[r2SCAN] GaAs in F-43m, Be on Ga's site at the As core of the perfect 60° dislocation, Burgers vector 1/2⟨110⟩, line along ⟨110⟩, glide plane (111), core structure: glide set, with a 5/7 ring and a single period, one defect per 16.0 Å of line (remark: not checked against measurements; includes the potential of a charged line, which depends on the cell): charge transition level ε(+1/-1) at the dislocation core, relative to the bulk VBM = 0.37 eV
[r2SCAN] SiC in F4̄3m, no. 216, Ga_Si at the Si core of the 30° Shockley partial dislocation, Burgers vector 1/6⟨112⟩, line along ⟨110⟩, glide plane (111), core structure: glide set, with its core atoms paired along the line, one defect per 12.3 Å of line (remark: not checked against measurements): charge transition level ε(+1/-1) at the dislocation core, relative to the bulk VBM = 1.13 eV, Fermi level above the bulk VBM at which the defect in the bulk changes between charge states 0 and -1 = 0.17 eV